With DFT (r2SCAN), we obtain for clinoenstatite (MgSiO₃) a nearest neighbours (Si–O) of 1.59 Å and a nearest neighbours (Mg–O) of 1.99 Å.
With hybrid DFT (HSE06), we obtain for SrSnF₄(102) (P4/nmm, #129) (terminated by F over F and F, from the bulk band edges) an ionization potential of 6.86 eV.
With r²SCAN with HSE06 band edges, we obtain for dysprosium incorporated on the sodium sublattice in Na₂HfSi₂O₇ (P-1, #2) (most favourable growth environment for this defect, position 2i, (x, y, z) = (0.26, 0.15, 0.51)) a formation energy with Fermi level at valence band top (charge +2) of -7.38 eV and a formation energy with Fermi level at valence band top (charge 0) of 3.69 eV.
Calculations on nitrogen incorporated on the selenium sublattice in NaCl-type MgSe (in the growth regime where the defect forms most readily) with r²SCAN with HSE06 band edges (remark: further charges may be stable) yield a formation energy with Fermi level at valence band top (charge +1) of 2.48 eV, a formation energy with Fermi level at valence band top (charge 0) of 2.38 eV and a formation energy with Fermi level at valence band top (charge -1) of 2.89 eV.
Calculations on CaSeO₃(10-1) (P2₁/c, #14) (terminated by O over O and CaO) with DFT (r2SCAN) yield a filled surface states above valence top of 0.43 eV and a tensile surface stress averaged over directions of 0.5 N/m.
With PBE0, we obtain for a complex of a fluorine vacancy defect and a hydrogen interstitial in α-CaF₂ (remark: the atom fills the vacancy; at or just beyond a band edge in HSE06) a transition level above valence band (0/-2) of 9.86 eV and a transition level below conduction band (0/-2) of 0.36 eV.
With hybrid DFT (HSE06), we obtain for the (01-12) surface of skutterudite Co2Ge3S3 (R-3) (ending in Ge2S2 over Co2GeS, from the bulk band edges) an electron affinity of 3.65 eV.
Calculations on a native oxygen interstitial in mazorite (Ba₃(PO₄)₂) with r²SCAN with HSE06 band edges yield a unpaired electrons (charge +2) of 0.00, a unpaired electrons (charge +1) of 1, a unpaired electrons (charge 0) of 0.00, a unpaired electrons (charge -1) of 1 and a unpaired electrons (charge -2) of 0.00.